Calculated properties

[DFT (r2SCAN)] CuInP2S6-type monolayer of CuGaP2Se6, in a form with the mobile ion in the middle plane, moved towards the phosphorus, on the polar form's lattice (remark: not checked against measurements): energy relative to the polar form = 143.44 meV per 10-atom cell